DFT results

Ca4MgNi3H12 (space group Im-3m) by r2SCAN meta-GGA => transparency bandwidth above the lowest plasmon energy 0.06 eV, spectral bandwidth of optical hyperbolicity 0.00 eV, chroma in the L*a*b* color space 2, L* 68, CIE a* 2, yellowness (b*) -1
CsYAgTe3 (space group Cmcm) by r2SCAN meta-GGA => transparency bandwidth above the lowest plasmon energy 0.00 eV, spectral bandwidth of optical hyperbolicity 0.42 eV, chroma in the L*a*b* color space 16, L* 48, CIE a* -3, yellowness (b*) -15
LiTi6N8 (space group Fm-3m) by r2SCAN meta-GGA => transparency bandwidth above the lowest plasmon energy 0.00 eV, spectral bandwidth of optical hyperbolicity 0.00 eV, chroma in the L*a*b* color space 11, L* 74, CIE a* -11, yellowness (b*) 3
ordered Zr0.75Ti0.25N (space group R-3m) by r2SCAN meta-GGA => transparency bandwidth above the lowest plasmon energy 0.00 eV, spectral bandwidth of optical hyperbolicity 0.00 eV, chroma in the L*a*b* color space 17, L* 94, CIE a* -3, yellowness (b*) 17